Simulation summary

Pd<sub>2</sub>Si (#189), boron trapped by the palladium vacancy, symmetry-distinct Pd site of lowest energy, 2 B–Si and 4 B–Pd contacts by r2SCAN -> minimum B-Si distance 2.09 Å, minimum B-Pd distance 2.13 Å, B distance to the closest unrelaxed Pd site (occupied sites only) 1.72 Å, B displacement from the center of the nearest Pd vacancy 1.9 Å